Computed values

orthorhombic cesium lithium zirconium selenide Cs₂Li₂ZrSe₄ (space group C222, No. 21), neutral V_Cs, cell size N_atoms = 36
functional: DFT (r2SCAN)
mean outward shift of the defect site's first shell of neighbours: -0.024 Å
largest shift of a host atom: 0.351 Å

La2Pt3Sn (space group P63/mmc), neutral Pt-on-Sn antisite, 36-atom cell
functional: DFT (r2SCAN)
mean outward shift of the defect site's first shell of neighbours: -0.018 Å
largest shift of a host atom: 0.144 Å

Pt4Cu2Al9 (space group P3m1), neutral Pt vacancy (site 3 of 4), 45-atom cell
functional: DFT (r2SCAN)
mean outward shift of the defect site's first shell of neighbours: -0.033 Å
largest shift of a host atom: 0.120 Å

monoclinic In₄GaAs₃Sb₂ (space group Cm, No. 8), neutral V_In (site 1 of 4), cell size N_atoms = 30
functional: DFT (r2SCAN)
mean outward shift of the defect site's first shell of neighbours: -0.376 Å
largest shift of a host atom: 0.580 Å

La5Ir2Sn (space group Fmmm), neutral La vacancy (3-fold site), 32-atom cell
functional: DFT (r2SCAN)
mean outward shift of the defect site's first shell of neighbours: 0.225 Å
largest shift of a host atom: 0.935 Å

monoclinic intermetallic ScAu₄ (space group C2/m, No. 12), neutral V_Sc, cell size N_atoms = 30
functional: DFT (r2SCAN)
mean outward shift of the defect site's first shell of neighbours: -0.033 Å
largest shift of a host atom: 0.059 Å

LiNbO3-type ZnPbO₃ (space group R3c, No. 161), neutral V_Zn, cell size N_atoms = 40
functional: DFT (r2SCAN)
mean outward shift of the defect site's first shell of neighbours: 0.136 Å
largest shift of a host atom: 0.190 Å

trigonal intermetallic Y₃Pd₂Zn (space group P3̄m1, No. 164), neutral V_Y (next to 7 Pd, 6 Y and 1 Zn), cell size N_atoms = 36
functional: DFT (r2SCAN)
mean outward shift of the defect site's first shell of neighbours: 0.031 Å
largest shift of a host atom: 0.530 Å

CrPtPdNi (space group F222), neutral Pd-on-Cr antisite, 32-atom cell
functional: DFT (PBEsol)
mean outward shift of the defect site's first shell of neighbours: 0.036 Å
largest shift of a host atom: 0.046 Å

cubic copper phosphide Cu₇P (space group Fm3̄m, No. 225), neutral Cu_P, cell size N_atoms = 32
functional: DFT (r2SCAN)
mean outward shift of the defect site's first shell of neighbours: 0.006 Å
largest shift of a host atom: 0.006 Å

orthorhombic PbCdSTe (space group Pmm2, No. 25), neutral Cd_Te (next to 2 Cd and 4 Pb), cell size N_atoms = 32
functional: r2SCAN+rVV10
mean outward shift of the defect site's first shell of neighbours: -0.049 Å
largest shift of a host atom: 0.511 Å

rhombohedral potassium lutetium oxide KLuO₂ (space group R3̄m, No. 166), neutral Lu_K, cell size N_atoms = 28
functional: DFT (r2SCAN)
mean outward shift of the defect site's first shell of neighbours: -0.111 Å
largest shift of a host atom: 0.113 Å

monoclinic indium aluminum arsenide In₃Al₂As₅ (space group C2/m, No. 12), neutral V_As (site 1 of 3), cell size N_atoms = 30
functional: DFT (r2SCAN)
mean outward shift of the defect site's first shell of neighbours: 0.209 Å
largest shift of a host atom: 0.357 Å

monoclinic tin germanide SnGe (space group P2₁, No. 4), neutral V_Ge (site 1 of 3), cell size N_atoms = 24
functional: DFT (PBEsol)
mean outward shift of the defect site's first shell of neighbours: -0.162 Å
largest shift of a host atom: 0.949 Å

Sn6GeO8 (space group P63mc), neutral O vacancy (site 4 of 4), 30-atom cell
functional: hybrid DFT (HSE06)
mean outward shift of the defect site's first shell of neighbours: -0.186 Å
largest shift of a host atom: 0.186 Å

cubic gold nickel antimonide AuNiSb (space group F4̄3m, No. 216), neutral V_Au, cell size N_atoms = 24
functional: DFT (r2SCAN)
mean outward shift of the defect site's first shell of neighbours: -0.037 Å
largest shift of a host atom: 0.051 Å

trigonal Ti₂Sn₃S₈Se₂ (space group P3m1, No. 156), neutral Sn_Ti (site 2 of 2), cell size N_atoms = 45
functional: r2SCAN+D3(BJ)
mean outward shift of the defect site's first shell of neighbours: 0.099 Å
largest shift of a host atom: 0.105 Å

Ga2Al4As3Sb3 (space group Pm), neutral Al vacancy (site 3 of 4), 24-atom cell
functional: DFT (r2SCAN)
mean outward shift of the defect site's first shell of neighbours: -0.267 Å
largest shift of a host atom: 0.289 Å

Ag2IrF6 (space group P-31m), neutral Ag vacancy, 27-atom cell
functional: DFT (r2SCAN)
mean outward shift of the defect site's first shell of neighbours: 0.025 Å
largest shift of a host atom: 0.122 Å

BaS (space group R-3m), neutral S vacancy, under +0.8% of biaxial strain in the (111) plane, 32-atom cell
functional: DFT (PBEsol)
mean outward shift of the defect site's first shell of neighbours: 0.078 Å
largest shift of a host atom: 0.078 Å

tetragonal intermetallic Mg₄IrCu (space group P4/mmm, No. 123), neutral Mg_Cu, cell size N_atoms = 24
functional: DFT (r2SCAN)
mean outward shift of the defect site's first shell of neighbours: 0.123 Å
largest shift of a host atom: 0.123 Å

tetragonal intermetallic CaZnGa₃ (space group I4̄m2, No. 119), neutral V_Ga (5-fold site), cell size N_atoms = 25
functional: DFT (r2SCAN)
mean outward shift of the defect site's first shell of neighbours: -0.216 Å
largest shift of a host atom: 0.258 Å

tetragonal intermetallic Sc₂CoNiGa₁₀ (space group P4/mmm, No. 123), neutral V_Ga (next to 8 Ga and 4 Sc), cell size N_atoms = 28
functional: DFT (r2SCAN)
mean outward shift of the defect site's first shell of neighbours: -0.049 Å
largest shift of a host atom: 0.091 Å

orthorhombic Al₃PAsSb (space group C222₁, No. 20), neutral V_Sb, cell size N_atoms = 24
functional: DFT (r2SCAN)
mean outward shift of the defect site's first shell of neighbours: -0.280 Å
largest shift of a host atom: 0.430 Å